First-principles data

TASK predicts that an O vacancy near the interface of SiO2 on 4H-SiC(11-20) (0.6 Å into the amorphous SiO2 from interface 1, at a site bonded to 2 Si) (remark: one site in one model; shallow levels aren't counted) has a charge state of lowest formation energy for EF from Ev to Ec of 4H-SiC of 0.00 e.
r²SCAN gives an O atom (bonded to 1 In, 1 Ga and 2 Zn; 3.91 Å from the defect) at interstitial H (charge +1; as a hydroxyl; nearest metals Zn at 2.2 Å, Ga at 2.4 Å, In at 2.5 Å, In at 2.8 Å and In at 2.9 Å) in amorphous In-Ga-Zn oxide (In:Ga:Zn = 5:1:3) (remark: such values missed their lab check; a learned potential made the glass) a ¹⁷O quadrupolar coupling constant C_Q of 4.48 MHz and an electric-field-gradient (EFG) asymmetry η of 0.34.
transition-state theory on rev-vdW-DF2//r2SCAN+rVV10 predicts that MoO2Cl2 adsorbed on a full inhibitor layer of (dimethylamino)trimethylsilane (bound by SiMe3(NMe2) + H* → SiC3H9* + C2H7N; 3.4 per nm²), less one molecule per cell, on Si(100)-(2×1), with one OH and one H on each dimer, and every OH on the same side of the row (1.18 nm² cell, gas at 10 Pa) (remark: not checked against measurements; with estimated vibrations) has a log10 of the fractional coverage of physisorbed or chemisorbed intact molecules in equilibrium with the gas at 400 °C, not counting reactions of -9.1.
harmonic transition-state theory on RPBE//rev-vdW-DF2 predicts that the reaction MoO2(acac)2* → MoO2(acac)* + acac* on Mo(110) precovered with 9.1 H per nm² (1.75 nm² cell, acac: acetylacetonate) (remark: the barrier may be too high, as the path starts above the reactants' lowest state; the path may rise further; only an estimate, as no saddle converged; may be too fast, as any rise to the separated fragments isn't counted) has a log10 of the rate constant of the forward reaction in s⁻¹ at 200 °C of -2.3, a log10 of the rate constant of the forward reaction in s⁻¹ at 300 °C of 0.4, a log10 of the rate constant of the forward reaction in s⁻¹ at 400 °C of 2.3 and a log10(reaction probability per collision from the gas) at 300 °C, site blocking by the layer ignored of -2.1.
r²SCAN predicts that an O atom (bonded to 1 In and 2 Ga; 3.18 Å from the defect) at interstitial H (charge +1; as a hydroxyl; nearest metals Zn at 2.3 Å, Ga at 2.5 Å, In at 2.6 Å, Zn at 2.8 Å and In at 2.9 Å) in low-density a-InGaZnO4 model with ρ = 5.53 g·cm⁻³ (remark: not checked against measurements; a learned potential made the glass; without the cell's charged background, about 0.2 eV higher per unit of positive charge; with the core hole its sign may differ) has a ΔEB(O 1s, initial state) with respect to the pristine-film O average of 0.49 eV and an initial-state O 1s core-level shift (CLS) from the same atom's binding energy in the pristine structure of 0.18 eV.
LDA predicts that ZrO2 in the tetragonal P42/nmc structure with Y replacing 6.25% of the cations and F replacing 3.12% of the anions (stress-free, one quasi-random Zr30Y2O62F2 cell) (remark: the same calculation in r2SCAN+rVV10 missed its lab check) has a mean static relative permittivity at constant strain of 39.4, a smallest principal value of εr^S (static) of 20.9, a second-largest principal static permittivity at constant strain of 47.8 and a largest principal static dielectric constant at fixed strain of 49.5.
rev-vdW-DF2 on r2SCAN+rVV10 geometries predicts that single Au atom on suspended graphene with a one-ring pore (six C atoms removed) and O substituted at its 6 rim sites (remark: not checked against measurements; the saddle is unconfirmed) has a through-sheet diffusion barrier from where the atom lands of 0.65 eV.
r2SCAN+rVV10 predicts that the reaction Ru(acac)2(CO)2 → Ru(acac)2(CO)* + CO (Ru(acac)2(CO)2 = bis(acetylacetonato)dicarbonylruthenium) on SiOCH model surface of methylated a-SiO2 (2.8 Si-CH3/nm², 1.4 OH/nm²) (1.45 nm² cell) (remark: not checked against measurements; one patch of a glass that a learned potential made; the slab may have a lower form) has a ΔE_rxn (separated reactants → adsorbed products) of 0.43 eV, a ΔEr for non-interacting reactants going to non-interacting products of 0.68 eV and a product desorption energy of 0.25 eV.
r2SCAN + transition-state theory with r2SCAN vibrations predicts that tetragonal lanthanum disilicide (#141) (0.2 at.% excess La) (remark: this method missed its lab check on diffusion in compounds; leaves out a mechanism that could be faster; a lower path may exist) has an Ea(Df.u., ∥ c, 300 °C) for net transport of whole formula units, non-tracer of 4.11 eV, a common logarithm of the c-axis net-transport diffusivity (not the tracer value) of whole formula units in cm²/s at 100 °C of -53.4, a common logarithm of the c-axis net-transport diffusivity (not the tracer value) of whole formula units in cm²/s at 300 °C of -34.0, a common logarithm of the c-axis net-transport diffusivity (not the tracer value) of whole formula units in cm²/s at 400 °C of -28.7, a c-axis Arrhenius prefactor of the net-transport diffusivity of formula units, non-tracer of 100 cm²/s and a c-axis activation volume for net diffusive transport of whole formula units (not tracer diffusion) of 2.59 atomic volumes.
r2SCAN on r2SCAN+rVV10 geometries predicts that a surface Ru atom (bonded to O and 9 Ru, and to W of the adsorbate; 1.2 Å below the adsorbate-free surface's top heavy atom) beside reacted WOCl4 (split into Cl3OW (on O and Ru) and Cl (on Ru)) on (2×2)-O/Ru(0001) (0.25 ML, hcp hollow) (coverage 0.99 per nm²) (remark: other products may be lower) has a ground-state q_Bader(Ru) of 0.03 e and a net Bader charge of the core-ionized ruthenium atom, core-hole charge included of -0.28 e.
r2SCAN+rVV10 + harmonic transition-state theory on rescaled r2SCAN geometries and vibrations gives C interstitial migration in cubic scandium trialuminide (#221) (remark: not checked against measurements) a log₁₀ D (D in m²/s) at 100 °C of -32.0, a log₁₀ D (D in m²/s) at 400 °C of -20.2, a log₁₀ D (D in m²/s) at 800 °C of -14.7, an activation energy for diffusion from the Arrhenius slope at 400 °C of 1.97 eV and a log₁₀ of the diffusivity prefactor in m²/s at 400 °C of -5.4.
LAK ΔSCF on r2SCAN geometries predicts that an O atom (of a hydroxyl; neighbours Ga at 1.98 Å (which has 5 O), Ga at 2.24 Å (5 O), In at 2.27 Å (6 O); H at 0.973 Å; 0.97 Å from the defect) at interstitial H (charge -1; as a hydroxyl; nearest metals Ga at 2.5 Å, In at 2.5 Å, Ga at 2.5 Å, Ga at 2.8 Å and In at 2.9 Å) in a-In-Ga-O (cation ratio In:Ga = 1:5) (remark: a learned potential made the glass; metals trap two of the electrons, and in HSE06 such forms are almost never as stable as charge +1; without the cell's charged background, about 0.2 eV higher per unit of positive charge) has an EB(O 1s) − ⟨EB(O 1s, defect-free film)⟩ of 1.46 eV.
ωB97M-V//ωB97X-D3(BJ) predicts that gaseous ZrCl4(OMe2) (name: tetrachloro(dimethyl ether)zirconium) has a Zr 4d character of the added electron's orbital in the geometry-optimised anion of 74 %, a Cl 3p character of the added electron's orbital in the geometry-optimised anion of 16 %, a proportion of the added electron's orbital lying outside the occupied shells of the free atoms at the optimized anion geometry of 10 % and an RMS radius of the excess-electron orbital in the relaxed anion of 1.6 angstrom.
LDA predicts that anatase TiO2 with 1 Sr for Ti and 2 F for O in 8 formula units (lowest arrangement found, stress-free, space group P-42m, the ideal anatase cell's axes a ≤ b) (remark: not checked against measurements) has a lattice parameter a of 3.756 angstrom, a unit cell parameter b of 3.756 angstrom, a lattice parameter c of 10.411 angstrom and a V per formula unit of 36.72 Å³.
r²SCAN gives monoclinic (P21/c) Hf0.5Zr0.5O2 with Sr on 6.25% of the cation sites and compensating vacancies on 3.12% of the O sites (clamped to the polar phase's (001) plane at -2% biaxial strain, in its own lowest orientation, one quasi-random Hf15Zr15Sr2O62 cell) (remark: not checked against measurements) a mean static relative permittivity at constant strain of 18.3, a clamped static out-of-plane κ for the long axis along the film normal and the 2-fold axis in the film plane of 16.0, a direction-averaged optical permittivity of 4.63, a smallest principal value of εr^S (static) of 15.5, a second-largest principal static permittivity at constant strain of 19.3 and a largest principal static dielectric constant at fixed strain of 20.1.
ωB97M-V//ωB97X-D3(BJ) gives the gas-phase dissociative ionization e⁻ + WF5(NHtBu) → WF4(NHtBu) + F⁺ + 2 e⁻ (remark: not checked against measurements) a thermochemical threshold Eth(0 K) of 21.69 eV.